{"compound": "orthorhombic C4HfTa3", "space_group": "Cmmm", "system": "neutral vacancy on the C sublattice (next to 1 Hf and 5 Ta), 32-atom supercell", "method": "r²SCAN", "near-Fermi-level density of states (DOS, window half-width ≈ 0.4 eV) [states/eV per atom]": 0.265}
{"compound": "MoSi2-type PdTi2", "system": "Y substituting for Pd, 1-in-9 replacement", "method": "GGA-PBEsol", "near-Fermi-level density of states (DOS, window half-width ≈ 0.4 eV) [states/eV per atom]": 0.949}
{"compound": "orthorhombic Co5Mn6Pt", "space_group": "Immm", "system": "neutral vacancy on the Mn sublattice (next to 7 Co, 6 Mn and 1 Pt), 24-atom supercell", "method": "HSE", "near-Fermi-level density of states (DOS, window half-width ≈ 0.4 eV) [states/eV per atom]": 0.279, "spin polarisation in the vicinity of the Fermi level [%]": -22.90, "total magnetic moment per cell [Bohr magnetons]": 58.38, "highest spin magnetic moment among all atomic sites [Bohr magnetons]": 3.720}
{"compound": "orthorhombic B2Nb5P", "space_group": "Fmmm", "system": "Bi substituting for P, 1-in-4 replacement", "method": "HSE", "near-Fermi-level density of states (DOS, window half-width ≈ 0.4 eV) [states/eV per atom]": 0.219}
{"compound": "rhombohedral P4SbY5", "space_group": "R-3m", "system": "C substituting for P (site 1 of 2), 1-in-12 replacement", "method": "GGA-PBEsol", "near-Fermi-level density of states (DOS, window half-width ≈ 0.4 eV) [states/eV per atom]": 0.200}
{"compound": "monoclinic Ag2SbSn", "space_group": "P21/m", "system": "neutral antisite Sn on the Ag sublattice (site 1 of 2), 32-atom supercell", "method": "OFR2", "near-Fermi-level density of states (DOS, window half-width ≈ 0.4 eV) [states/eV per atom]": 0.389}
{"compound": "hexagonal C2MgZr3", "space_group": "P63/mmc", "system": "neutral interstitial C, 36-atom supercell", "method": "GGA-PBEsol", "near-Fermi-level density of states (DOS, window half-width ≈ 0.4 eV) [states/eV per atom]": 0.519}
{"compound": "Mg2Pd3Si", "space_group": "R-3m", "system": "Bi substituting for Si, 1 in 4", "method": "r²SCAN", "near-Fermi-level density of states (DOS, window half-width ≈ 0.4 eV) [states/eV per atom]": 0.271}
{"compound": "trigonal NTaTi", "space_group": "P3m1", "system": "Zr substituting for Ti, 11.1% Zr doping", "method": "HISS", "near-Fermi-level density of states (DOS, window half-width ≈ 0.4 eV) [states/eV per atom]": 0.195}
{"compound": "tetragonal Co3Mn4Ni", "space_group": "P4/mmm", "method": "r²SCAN", "near-Fermi-level density of states (DOS, window half-width ≈ 0.4 eV) [states/eV per atom]": 0.617, "spin polarisation in the vicinity of the Fermi level [%]": 68.28, "highest spin magnetic moment among all atomic sites [Bohr magnetons]": 3.470}
{"compound": "Fe3Pt4In", "space_group": "Pmmm", "method": "LDA", "near-Fermi-level density of states (DOS, window half-width ≈ 0.4 eV) [states/eV per atom]": 0.848, "spin polarisation in the vicinity of the Fermi level [%]": -50.22, "highest spin magnetic moment among all atomic sites [Bohr magnetons]": 2.897}
{"compound": "cubic NbNi5", "space_group": "F-43m", "system": "W substituting for Nb, 1-in-4 replacement", "method": "rev-vdW-DF2", "near-Fermi-level density of states (DOS, window half-width ≈ 0.4 eV) [states/eV per atom]": 0.898}
{"compound": "Hf2Zr2Ni3As8", "space_group": "P-4m2", "system": "Si substituting for As (site 3 of 4), 12.5% Si", "method": "HSE", "near-Fermi-level density of states (DOS, window half-width ≈ 0.4 eV) [states/eV per atom]": 0.302}
{"compound": "hexagonal Cu3Pd", "space_group": "P63/mmc", "system": "neutral interstitial N atom, 24-atom supercell", "method": "HSE", "near-Fermi-level density of states (DOS, window half-width ≈ 0.4 eV) [states/eV per atom]": 0.224}
{"compound": "monoclinic Au3Sb2", "space_group": "P21/c", "system": "Cd substituting for Au (6-fold site), 1-in-18 replacement", "method": "HSE", "near-Fermi-level density of states (DOS, window half-width ≈ 0.4 eV) [states/eV per atom]": 0.282}
{"compound": "AlC2Ti3 MAX phase", "system": "S substituting for C, 1-in-16 replacement", "method": "LDA", "near-Fermi-level density of states (DOS, window half-width ≈ 0.4 eV) [states/eV per atom]": 0.356}
{"compound": "tetragonal C2CrNb2W", "space_group": "P4mm", "method": "HISS+SOC", "near-Fermi-level density of states (DOS, window half-width ≈ 0.4 eV) [states/eV per atom]": 0.397}
{"compound": "MgPd9Cu2", "space_group": "P4/mmm", "method": "r2SCAN+SOC", "near-Fermi-level density of states (DOS, window half-width ≈ 0.4 eV) [states/eV per atom]": 0.848}
{"compound": "tetragonal Au6MgNi", "space_group": "P4/mmm", "system": "neutral antisite Au on the Ni sublattice, 32-atom supercell", "method": "HSE", "near-Fermi-level density of states (DOS, window half-width ≈ 0.4 eV) [states/eV per atom]": 0.283}
{"compound": "orthorhombic MoS8TiW2", "space_group": "Pmm2", "method": "r2SCAN+SOC", "near-Fermi-level density of states (DOS, window half-width ≈ 0.4 eV) [states/eV per atom]": 0.249}
{"compound": "cubic PdSnTi6", "space_group": "Pm-3", "system": "neutral vacancy on the Sn sublattice, 32-atom supercell", "method": "optB88-vdW", "near-Fermi-level density of states (DOS, window half-width ≈ 0.4 eV) [states/eV per atom]": 1.375}
{"compound": "tetragonal MoNbW6", "space_group": "P4/mmm", "system": "neutral antisite Mo on the Nb sublattice, 32-atom supercell", "method": "GGA-PBEsol", "near-Fermi-level density of states (DOS, window half-width ≈ 0.4 eV) [states/eV per atom]": 0.452}
{"compound": "trigonal Au3In4Sb2", "space_group": "P3m1", "system": "neutral interstitial In, 36-atom supercell", "method": "BEEF-vdW", "near-Fermi-level density of states (DOS, window half-width ≈ 0.4 eV) [states/eV per atom]": 0.348}
{"compound": "orthorhombic Sb3Sc4Se", "space_group": "Cmmm", "method": "r²SCAN", "near-Fermi-level density of states (DOS, window half-width ≈ 0.4 eV) [states/eV per atom]": 0.341}
{"compound": "tetragonal AlFeGe", "space_group": "I4mm", "system": "neutral antisite Al on the Ge sublattice, 27-atom supercell", "method": "v2-sregTM", "near-Fermi-level density of states (DOS, window half-width ≈ 0.4 eV) [states/eV per atom]": 0.172, "spin polarisation in the vicinity of the Fermi level [%]": 88.02, "total magnetic moment per cell [Bohr magnetons]": 8.016, "highest spin magnetic moment among all atomic sites [Bohr magnetons]": 1.083}
{"compound": "6R-Se2Ta", "space_group": "R3m", "method": "r²SCAN", "near-Fermi-level density of states (DOS, window half-width ≈ 0.4 eV) [states/eV per atom]": 0.531}
{"compound": "tetragonal AgHfZr", "space_group": "P4/nmm", "method": "HSE", "near-Fermi-level density of states (DOS, window half-width ≈ 0.4 eV) [states/eV per atom]": 0.744}
{"compound": "trigonal CO2Ti6", "space_group": "P-31m", "system": "neutral interstitial C, 27-atom supercell", "method": "r2SCAN+rVV10", "near-Fermi-level density of states (DOS, window half-width ≈ 0.4 eV) [states/eV per atom]": 0.673}
{"compound": "cubic Fe8Mn3Si5", "space_group": "Pm-3m", "method": "GGA-PBEsol", "remark": "doubtful: the average over energy may be far from the value at the Fermi level itself, and can even change the other way", "near-Fermi-level density of states (DOS, window half-width ≈ 0.4 eV) [states/eV per atom]": 0.673}
{"compound": "orthorhombic CoGe2IrTa2", "space_group": "Cmm2", "method": "r²SCAN", "remark": "doubtful: the average over energy may be far from the value at the Fermi level itself, and can even change the other way", "near-Fermi-level density of states (DOS, window half-width ≈ 0.4 eV) [states/eV per atom]": 0.402}
{"compound": "tetragonal CuGe2MnY", "space_group": "I-4m2", "system": "neutral vacancy on the Cu sublattice, 25-atom supercell", "method": "r²SCAN", "near-Fermi-level density of states (DOS, window half-width ≈ 0.4 eV) [states/eV per atom]": 0.403, "spin polarisation in the vicinity of the Fermi level [%]": -32.49, "total magnetic moment per cell [Bohr magnetons]": 19.09, "highest spin magnetic moment among all atomic sites [Bohr magnetons]": 3.732}
{"compound": "L12 Rh3Zr", "system": "Na substituting for Zr, 1-in-8 replacement", "method": "v2-sregTM", "near-Fermi-level density of states (DOS, window half-width ≈ 0.4 eV) [states/eV per atom]": 0.902}